DFT results

DFT (PBEsol) run on pristine Rh(111), band of the rock of CH3 bonded to In (the 3rd highest in wavenumber of 3 such; 2 modes per cell) at the reacting site after the step InMe3 → InMe2* + Me*, 1.0 nm² per periodic cell (remark: such values missed their lab check in r2SCAN+rVV10; the product may have lower forms) finished: intensity-weighted centroid of the harmonic frequencies = 610 1/cm
rev-vdW-DF2 run on β-Si3N4(0001) (NH2: 6.0 nm⁻², NH: 6.0 nm⁻²), band of the rock of NH2 bonded to N (mixed with the bend of NH bonded to Mo and N; wag of NH2 bonded to two Si; one mode per cell) at the reacting site after the step N-MoF5* + N2H4 → N-MoF4(NHNH2)* + HF (earlier: MoF6 binds at N-H and loses F as HF; one surface proton had also moved), 1.5 nm² per periodic cell (remark: such values missed their lab check in r2SCAN+rVV10; the product may have lower forms) finished: ω_harm = 1187 1/cm